First-principles data

We ran hybrid DFT (HSE06) on Al-site Zr near the a-ZrO2/a-Al2O3 interface (distance to interface 1 = 1.0 Å, in a-Al2O3, O coordination number 5) (remark: one site in one model; not converged with the cell's size; this method missed its lab check) and found that its effective Hubbard correlation energy U of the defect at charge 0 is -0.36 eV.